At the r2SCAN meta-GGA level, the Cl$_\text{O}$–Mg$_\text{Zr}$ complex in m-ZrO$_{2}$ (net charge -1, at the O lattice position having 3 Zr atoms 2.05 to 2.16 Å away) shows a q$_{Bader}$(O) for one atom 3.4 Å from the defect center of -1.36 e, a q$_{Bader}$(Zr) for one atom 3.5 Å from the defect center of 2.59 e, a q$_{Bader}$(O) for one atom 3.5 Å from the defect center of -1.30 e, a q$_{Bader}$(O) for one atom 3.7 Å from the defect center of -1.36 e, a q$_{Bader}$(O) averaged over 2 atoms 3.9 Å from the defect center of -1.31 e and a q$_{Bader}$(Zr) for one atom 4.0 Å from the defect center of 2.64 e.
At the r²SCAN on r²SCAN+rVV10 geometries level, a surface O atom (bonded to Si, and to Sb of the adsorbate; 0.4 Å below the adsorbate-free surface's top heavy atom) beside the adsorbed product of the step O-Sb(OEt)2* + Te(SiMe3)2 → O-Sb(OEt)(Te(SiMe3))* + SiMe3(OEt) (earlier: Sb(OEt)3 binds at O-H and loses OEt as EtOH) on (101) surface of α-cristobalite SiO$_{2}$ with a single-silanol density of 4.9 nm⁻² (surface coverage 0.61 nm⁻²) (remark: the product may have lower forms) shows a Bader atomic charge q(O) in the electronic ground state of -1.47 e.
According to r²SCAN on r²SCAN+rVV10 geometries, an O atom (bonded to C, and to Hf of the surface) of intact adsorbed acetone on clean m-HfO$_{2}$($\bar{1}$11) (surface coverage 0.76 nm⁻²) (remark: a bond of the surface opens) has a Bader atomic charge q(O) in the electronic ground state of -1.24 e, a Bader charge of O with the core hole (hole charge included) of -0.72 e and a Bader electrons gained by the adsorbate upon core-hole creation (overestimates the charge transfer) of 0.34.
According to r2SCAN meta-GGA, the La$_\text{Al}$–O$_\text{i}$ complex in alpha-Al$_{2}$O$_{3}$ (charge 0, atom: O with 1 O at 1.44 Å, 2 Al at 1.83 to 1.97 Å and 1 La at 2.51 Å, bonded to the defect's own O) has a ground-state q$_{Bader}$(O) of -0.90 e and a change in O Bader charge relative to the perfect crystal of 0.77 e.
According to r²SCAN on r²SCAN+rVV10 geometries, a surface O atom (bonded to 4 La; 1.0 Å below the adsorbate-free surface's top heavy atom) beside reacted acetylacetone (enol) (split into C5H7O2 (on La) and H (on O)) on bare hexagonal La2O3(0001) (coverage 0.83 per nm²) (remark: other products may be lower; a little less sure, as it converged slowly) has a Bader charge of O with the core hole (hole charge included) of -0.84 e.